Computed values

formula, system, method, remark, result
unsupported 8-cation-layer (011) slab cleaved from ferroelectric o-ZrO2 (Pca21), "spontaneous polarization along c, positive termination takes up 1 OH⁻ and negative termination 1 H⁺, both per 38 Å²", one-shot HSE06 on r²SCAN+rVV10 orbitals and geometries, not checked against measurements; sensitive to the arrangement of H; the k-mesh can miss a band edge, "E_ea relative to the bulk conduction-band edge (positively polarised face) 2.40 eV; electron affinity (EA) based on the bulk conduction band edge, on the face with negative polarisation charge 1.26 eV"
unsupported 6-cation-layer (100) slab cleaved from ferroelectric o-HfO2 (Pca21), "c as the polar axis, uptake of 4 H2O per surface in a 25 Å² cell", r²SCAN+rVV10, not checked against measurements; some molecules are loosely bound and turn easily; sensitive to the arrangement of H; the k-mesh can miss a band edge, "electron affinity from the bulk CBM, averaged over both surfaces 0.65 eV"